TASK gives Cd2Zn2SeS3 (C2) a mean electron mass of 0.20 electron masses.

DFT (LDA) gives InAl4N5 (I-4) a mean electron mass of 0.28 electron masses.

r2SCAN+D3(BJ) gives BSeF (R3m) a mean electron mass of 0.38 electron masses.

r2SCAN+rVV10 gives Zr3TiN4O2 (Cm) (remark: doubtful) a mean electron mass of 1.16 electron masses.

DFT-r2SCAN gives zinc gallate (Imma) a mean electron mass of 0.25 electron masses.

DFT-r2SCAN gives Sr4In6O12Te (I-43m) a mean electron mass of 0.41 electron masses.

DFT (LDA) predicts that PoTeCl2 (C2/m) (remark: doubtful: the gap is so narrow that the bands may be inverted) has a mean electron mass of 0.18 electron masses.

DFT-r2SCAN predicts that InGa3AlAs5 (R3m) has a mean electron mass of 0.05 electron masses.